At the LDA level, a neutral Au vacancy (site 3 of 5) in Au5Ag in Amm2 (36-atom cell, Ag-rich) (remark: doubtful: it includes the strain energy of another functional's geometry) shows an E_form of 1.81 eV.